Simulation summary

cubic MoHf (Fd-3m, No. 227) was studied in PBEsol, where its electronic DOS in a window of about ±0.2 eV centered on the Fermi energy equals 1.207 states/eV per atom and its average Fermi velocity equals 5.198 10⁵ m/s.
Within HSE06, hexagonal GaW2C (P63/mmc, No. 194) (at 3 gigapascals) is found to have an electronic DOS in a window of about ±0.2 eV centered on the Fermi energy of 0.410 states/eV per atom.
Nb2Pd (Fmmm) was studied in r²SCAN, where its electronic DOS in a window of about ±0.2 eV centered on the Fermi energy equals 0.679 states/eV per atom and its average Fermi velocity equals 5.270 10⁵ m/s.
monoclinic AlPdTe4 (C2/m, No. 12) was studied in r²SCAN, where its electronic DOS in a window of about ±0.2 eV centered on the Fermi energy equals 0.443 states/eV per atom.
Within HSE06, tetragonal Mo5TiSb2 (P-4m2, No. 115) (in the TiV5Sb2 lattice) is found to have an electronic DOS in a window of about ±0.2 eV centered on the Fermi energy of 0.384 states/eV per atom.
monoclinic Ga2InNAs2 (Cm, No. 8) was studied in PBEsol, where its electronic DOS in a window of about ±0.2 eV centered on the Fermi energy equals 0.091 states/eV per atom, its Voigt–Reuss–Hill shear modulus equals 41.27 GPa, its polycrystalline Young's modulus (Hill) equals 106.0 GPa, its Poisson's ratio (Voigt–Reuss–Hill average) equals 0.284, its empirical-model Hv equals 6.232 GPa and its polycrystalline longitudinal sound velocity equals 4.830 km/s.
Within rMS-RPBEl, AlB2-type tantalum diboride (uniaxial strain ε = -2% along [11-20]) is found to have an electronic DOS in a window of about ±0.2 eV centered on the Fermi energy of 0.338 states/eV per atom, an average Fermi velocity of 8.800 10⁵ m/s, an E(ε) − E(0) of 6.340 meV atom⁻¹ and an applied uniaxial stress (σ > 0 for tension) of -11.32 GPa.
orthorhombic Ga2InSi (Pmmm, No. 47) was studied in HSE06 (remark: doubtful: the k-mesh, or the interpolation on it, may be too coarse), where its electronic DOS in a window of about ±0.2 eV centered on the Fermi energy equals 0.386 states/eV per atom and its average Fermi velocity equals 9.207 10⁵ m/s.
monoclinic Ni2FeTe4 (C2/m, No. 12) ((001) plane strained biaxially by +2%) was studied in rMS-RPBEl, where its electronic DOS in a window of about ±0.2 eV centered on the Fermi energy equals 0.701 states/eV per atom.
Mg2HgN2 (I4/mmm) was studied in r²SCAN, where its electronic DOS in a window of about ±0.2 eV centered on the Fermi energy equals 0.156 states/eV per atom.
Within r²SCAN, Sc2PBi (P63/mmc) is found to have an electronic DOS in a window of about ±0.2 eV centered on the Fermi energy of 0.427 states/eV per atom.
tetragonal ScAu2BO4 (I-4, No. 82) (in the Ag2ScBO4 lattice) was studied in AM05, where its electronic DOS in a window of about ±0.2 eV centered on the Fermi energy equals 0.266 states/eV per atom.
orthorhombic GaNb (Cmmm, No. 65) was studied in MS-B86bl, where its electronic DOS in a window of about ±0.2 eV centered on the Fermi energy equals 0.424 states/eV per atom, its average Fermi velocity equals 5.519 10⁵ m/s, its isotropically averaged Drude plasma energy equals 5.627 eV and its direction-averaged resistivity scaling figure of merit (ρ_0λ) equals 10.58 10⁻¹⁶ Ω m².
hexagonal ZnBaGe (P63/mmc, No. 194) (in the CaZnGe lattice) was studied in r²SCAN, where its electronic DOS in a window of about ±0.2 eV centered on the Fermi energy equals 0.118 states/eV per atom.
Within HSE06, tetragonal PdTi2ScN (I4/mcm, No. 140) is found to have an electronic DOS in a window of about ±0.2 eV centered on the Fermi energy of 0.272 states/eV per atom.
CaPt5 (P6/mmm) (on the lattice of CePt5) was studied in r²SCAN, where its electronic DOS in a window of about ±0.2 eV centered on the Fermi energy equals 0.578 states/eV per atom.
Within LDA, cubic AlLu3 (Pm-3m, No. 221) is found to have an electronic DOS in a window of about ±0.2 eV centered on the Fermi energy of 0.888 states/eV per atom and an average Fermi velocity of 3.852 10⁵ m/s.
Within HSEsol, Ca2MgPd2 (Immm) (+2.4% biaxial strain in the (001) plane, other dimensions held) is found to have an electronic DOS in a window of about ±0.2 eV centered on the Fermi energy of 0.355 states/eV per atom, an E(ε) − E(0) of 11.24 meV atom⁻¹ and an average in-plane stress (σ_xx + σ_yy)/2 (tensile > 0) of 3.217 GPa.
Within HSE06, tetragonal Ir2ZrCa (P4/mmm, No. 123) (remark: doubtful) is found to have an electronic DOS in a window of about ±0.2 eV centered on the Fermi energy of 0.328 states/eV per atom and an average Fermi velocity of 5.717 10⁵ m/s.
trigonal Ta4CP2N (P-3m1, No. 164) (in the V4CP2N lattice) was studied in HSE12, where its electronic DOS in a window of about ±0.2 eV centered on the Fermi energy equals 0.283 states/eV per atom.
ZrIr2In (Fm-3m) was studied in r²SCAN, where its electronic DOS in a window of about ±0.2 eV centered on the Fermi energy equals 0.950 states/eV per atom and its average Fermi velocity equals 3.134 10⁵ m/s.
Within HSE12s, orthorhombic Al2RuY (Cmcm, No. 63) is found to have an electronic DOS in a window of about ±0.2 eV centered on the Fermi energy of 0.562 states/eV per atom.
tetragonal AlHg3La (I4mm, No. 107) was studied in PBEsol, where its electronic DOS in a window of about ±0.2 eV centered on the Fermi energy equals 0.423 states/eV per atom.
Within PBEsol, cubic IrMnTe (F-43m, No. 216) is found to have an electronic DOS in a window of about ±0.2 eV centered on the Fermi energy of 0.430 states/eV per atom, an average Fermi velocity of 4.641 10⁵ m/s, a spin polarisation near the Fermi level of 95.11 %, a Voigt–Reuss–Hill shear modulus of 29.79 GPa, a polycrystalline Young's modulus (Hill) of 83.63 GPa and an elastic tensor component C11 of 177.8 GPa.
Within PBEsol, CuPbF6 (R-3) is found to have an electronic DOS in a window of about ±0.2 eV centered on the Fermi energy of 0.320 states/eV per atom, a spin polarisation near the Fermi level of -99.54 %, a Voigt–Reuss–Hill shear modulus of 13.75 GPa, a polycrystalline Young's modulus (Hill) of 32.04 GPa, an elastic tensor component C11 of 29.53 GPa and an elastic tensor component C12 of -4.36 GPa.
Within r²SCAN, hexagonal ordered ScTe0.5Se0.5 (P-6m2, No. 187) (uniaxially strained by +4.5% along [0001], zero transverse strain) is found to have an electronic DOS in a window of about ±0.2 eV centered on the Fermi energy of 0.756 states/eV per atom, an average Fermi velocity of 2.857 10⁵ m/s, an isotropically averaged Drude plasma energy of 2.790 eV, an in-plane Drude plasma frequency of 2.696 eV, a Drude plasma frequency for light polarized along c of 2.969 eV and a direction-averaged resistivity scaling figure of merit (ρ_0λ) of 21.58 10⁻¹⁶ Ω m².
Within PBEsol, MgTaCo2 (P4/mmm) (+1.6% biaxial strain in the (001) plane, other dimensions held) is found to have an electronic DOS in a window of about ±0.2 eV centered on the Fermi energy of 0.797 states/eV per atom, an average Fermi velocity of 2.635 10⁵ m/s, a spin polarisation near the Fermi level of 24.87 %, a maximum local spin moment of 0.337 μB, an E(ε) − E(0) of 8.708 meV atom⁻¹ and an average in-plane stress (σ_xx + σ_yy)/2 (tensile > 0) of 5.894 GPa.
tetragonal InZnGe (P4/nmm, No. 129) was studied in r²SCAN (remark: doubtful), where its electronic DOS in a window of about ±0.2 eV centered on the Fermi energy equals 0.338 states/eV per atom.
Pt3Ni2Au (P4/mmm) (at 10 GPa) was studied in PBEsol, where its electronic DOS in a window of about ±0.2 eV centered on the Fermi energy equals 1.253 states/eV per atom, its spin polarisation near the Fermi level equals -31.23 % and its maximum local spin moment equals 0.657 μB.
tetragonal Ga2At3 (I41/amd, No. 141) was studied in HSE03 (remark: doubtful: the k-mesh, or the interpolation on it, may be too coarse), where its electronic DOS in a window of about ±0.2 eV centered on the Fermi energy equals 0.063 states/eV per atom.
Within TM, Ti4PtZn (Cmmm) is found to have an electronic DOS in a window of about ±0.2 eV centered on the Fermi energy of 0.868 states/eV per atom.
Within rVV10, orthorhombic LaCa2Se3 (Immm, No. 71) is found to have an electronic DOS in a window of about ±0.2 eV centered on the Fermi energy of 0.376 states/eV per atom.